First-principles data

crystal; system; theory; remark; enthalpy minus the summed enthalpies of the isolated reactants, all at 298 K [kJ mol⁻¹]
product complex in the Al(SiH3)(CH3)2 + SiH3Cl silylation channel of the gas-phase Al(CH3)2Cl + Si2H6 reaction; spin multiplicity 1; PW6B95-D3(BJ)//ωB97X-D3(BJ); not checked against measurements; 49.6
product complex of the gas-phase protolysis ScCp3 + HI → ScCp2I + CpH; spin multiplicity 1; r²SCAN-D4//ωB97X-D3(BJ); not checked against measurements; -130.8
precursor complex for gas-phase conversion of SiCl(CH3)3 and HOSiH2OSiH2OH into Si(CH3)3(OSiH2OSiH2OH) and HCl; "singlet; second reactant: a molecular model of a pair of neighbouring silanols; surface modeled: silica"; r²SCAN-D4//ωB97X-D3(BJ); not checked against measurements; -28.5
encounter complex of HfI4 and SiH3OSiOSiH3 on the gas-phase pathway to Hf(SiI(OSiH3)2)I3; "singlet; second reactant: a molecular model of a twofold Si, which is a silylene; surface modeled: silica"; r²SCAN-D4//ωB97X-D3(BJ); not checked against measurements; -74.1